DFT results

Compound, Space group, System, Functional, Remark, Computed minimum vertical band gap [eV]
Cd1 Cl3 Fr1, Pm-3m, +0.75% [110]/[001] shear strain, DD-RSH-CAM, -, 5.142
Mg1 O5 Si2, Cmcm, -, HSE06, -, 6.806
Mg1 S1 Se5 Zn5, Pm, -, DD-r²SCANH, -, 3.130
Si4 Sn1, I-4m2, lattice fixed to that of GeSi4, r2SCAN, doubtful: the gap is so narrow that the bands may be crossed or inverted, 0.138